compound, symmetry, functional, remark, formation energy [eV per atom]
RbAuC2, P42/mmc, LDA, doubtful: it relaxed to a cell whose proportions differ from the given one's by over 8%, 0.3
Cl6 In1 Sc1 Tl2, R3, PBEsol, -, -1.4